First-principles data

Fr2Na3I5 (C2/m) by HSE → calculated band gap Eg 4.31 eV
TiRuCN (R-3m) by r²SCAN+SOC → calculated band gap Eg 0.00 eV
HfWS2Te2 (P-6m2) by LDA (VWN) → calculated band gap Eg 0.00 eV
MgSnAsSb (R3m) by r²SCAN → calculated band gap Eg 0.39 eV
AgCuZnSnTe4 (I-4) by HISS → calculated band gap Eg 0.69 eV
CsRbCdZn2O4 (Cm) by r²SCAN+D4 → calculated band gap Eg 1.78 eV
Al3B4N7 (R3m), P = 10 GPa by sX-LDA → calculated band gap Eg 4.06 eV
MgZnS2 (I-42d), P = 1 GPa by HSE → calculated band gap Eg 4.01 eV
ZrTi4C5 (I4/m) by MS-PBEl → calculated band gap Eg 0.00 eV
BeCu2GeTe4 (I-42m) by HSE (remark: doubtful) → calculated band gap Eg 0.41 eV
Sn2Ge3 (R-3m) by HISS → calculated band gap Eg 0.00 eV
TaNb2C2 (R-3m) by PBEsol+DMFT → calculated band gap Eg 0.00 eV
Sr4As2N (I4/mmm) by r²SCAN → calculated band gap Eg 0.00 eV
KLi2F3 (I4/mmm) by DD-r²SCANH → calculated band gap Eg 12.88 eV
Ti4CuGa (I422) by TPSS → calculated band gap Eg 0.00 eV
CoMn3B2 (Fmm2) by r²SCAN → calculated band gap Eg 0.00 eV
Na2LaScSeS3 (Pm), +1% (010) biaxial strain by HSE → calculated band gap Eg 2.87 eV
BaB2SnO6 (R-3) by MS1 → calculated band gap Eg 4.35 eV
Sc2SbAsO6 (R3m), +0.8% (10-10) biaxial strain by HSE → calculated band gap Eg 5.15 eV
YZnNS (R-3m) by MVS → calculated band gap Eg 1.54 eV
MoIrGeSi (P4mm) by r²SCAN → calculated band gap Eg 0.00 eV
AgIn2PSe2 (I-4m2) by HSE12s → calculated band gap Eg 0.97 eV
CaTiPt2Ge (I-4m2) by HSE → calculated band gap Eg 0.00 eV
MgCl2 (I-42d) by HISS → calculated band gap Eg 7.48 eV [expt.: MgCl2 (R-3m): band gap 9.2 eV]